bare bixbyite Y₂O₃(111) surface, reaction Y* + 3 HCl(g) + CH3CN(g) → Y vacancy holding 3 H + YCl3(CH3CN)(g) at a top Y atom (originally bonded to 5 O), surface area of 1.94 nm² per cell | RPBE//r²SCAN+rVV10 (remark: not checked against measurements) | overall reaction energy per atom removed: -1.78 eV
amorphous mixed oxide of indium, gallium and zinc in the atomic proportions 2:3:1, Ga atom (with a share of the trapped electrons; neighbours O at 1.87, 1.89 and 1.90 Å; nearest metal Ga at 2.60 Å; 1.55 Å from the defect) at an O vacancy with one H 2.1 Å away (charge -1; as H on metal; the missing O was bonded to 1 In and 2 Ga; the metals nearest to the vacant site are Ga at 1.6 Å, Ga at 1.6 Å, In at 2.3 Å, Ga at 3.5 Å and Ga at 3.8 Å) | r²SCAN (remark: not checked against measurements; a learned potential made the glass; metals trap two of the electrons, and in HSE06 such forms are almost never as stable as charge +1; without the cell's charged background, about 0.2 eV higher per unit of positive charge; with the core hole its sign may differ) | initial-state gallium 1s core-electron binding energy minus its mean value in the film without defects: 0.04 eV | initial-state Ga 1s core-level shift (CLS) from the same atom's binding energy in the pristine structure: 0.26 eV
polar orthorhombic (Pca21) HfO₂ with La on 12.5% of the cation sites and compensating vacancies on 3.12% of the O sites, +2% biaxial strain relative to the polar phase's (001) plane, lowest-energy orientation for this phase, one Hf₂₈La₄O₆₂ SQS cell | GGA-PBEsol (remark: not checked against measurements) | short lattice constant of the pseudocubic cell: 5.040 Å | length of the middle pseudocubic axis: 5.193 Å | largest pseudocubic lattice parameter: 5.366 Å
the aqueous cleavage of the Ge-Ge bond of GeH2-Ge on an edge of a ten-atom cage cut from germanium and capped with H, as on a (100) face (a cluster model of germanium) by water, 3 further explicit waters, in pure water, direct path with no adduct | PBE0-D3(BJ)/SMD//B3LYP-D4 (remark: this method missed its lab check; no saddle was found, so a constrained structure stands in for it) | first-step activation free energy measured from the separated reactants (Ge–O formation with Ge–Ge scission and H transfer, 25 °C): 165.2 kJ/mol